{"formula": "Hf₃Si₃N₈", "sg": "R3", "case": "shear strain of +1.12% between the [0001] and [11̄00] directions", "xc": "GGA-PBEsol", "directional harmonic mean hole mass ⟨1/m_h*⟩⁻¹ [m_e]": 1.525, "elastic strain energy [meV atom⁻¹]": 0.322, "tangential stress [GPa]": 0.803}
{"formula": "ordered W₀.₇₅Mo₀.₂₅O₃", "sg": "Pmm2", "case": "biaxially strained by -4.5% in the (001) plane, cell otherwise fixed", "xc": "GGA-PBE", "remark": "doubtful: the gap is so narrow that the bands may be inverted", "directional harmonic mean hole mass ⟨1/m_h*⟩⁻¹ [m_e]": 1.479}
{"formula": "ordered SrHf₀.₅Ti₀.₅O₃", "sg": "Amm2", "xc": "DFT-LDA", "remark": "doubtful", "directional harmonic mean hole mass ⟨1/m_h*⟩⁻¹ [m_e]": 1.341}
{"formula": "ordered MgGe₀.₅Sn₀.₅N₂", "sg": "Pc", "case": "(001) in-plane biaxial strain of +2%", "xc": "GGA-PBEsol", "directional harmonic mean hole mass ⟨1/m_h*⟩⁻¹ [m_e]": 0.489}